Calculated properties

| Formula | Symmetry | System | Method | Energy difference ΔE with respect to the Cm arrangement having 82% dissimilar-atom pairs [meV/atom] |
|---|---|---|---|---|
| triclinic intermetallic NiAg2Cu2Ir2 | P1 | 46% unlike-species pairs, P1 ordering | MACE-MPA-0 (machine-learned potential) | -90.67 |